Calculations on nitrogen replacing oxygen next to fluorine replacing oxygen in wurtzite zinc oxide [P6_3mc] (charge +1, spin 1/2, about Cs symmetry, nucleus: Zn with 3 O at 1.95 to 1.97 Å and 1 N at 2.03 Å, 2.03 Å from the atom with the most spin, mean of 2 alike) with HSE06 hybrid DFT (remark: the isotropic part lacks core polarization) yield an isotropic ⁶⁷Zn hyperfine coupling a of -0.72 MHz and an axial ⁶⁷Zn hyperfine coupling b (A∥ = a + 2b) of 8.19 MHz.
Calculations on nitrogen replacing oxygen next to fluorine replacing oxygen in IGZO [P2/m] (Ga and Zn ordered in rows, charge +1, spin 1/2, on the O site with 2 Ga and 2 Zn at a mean 2.03 Å and the O site with 3 In and 1 Zn at a mean 2.12 Å, about Cs symmetry, nucleus: Zn with 3 O at 1.94 to 2.15 Å, 1 N at 1.95 Å and 1 F at 2.20 Å, 1.95 Å from the atom with the most spin) with PBEsol on HSE06 geometries (remark: the isotropic part lacks core polarization) yield an isotropic ⁶⁷Zn hyperfine coupling a of -26.2 MHz and an axial ⁶⁷Zn hyperfine coupling b (A∥ = a + 2b) of -2.02 MHz.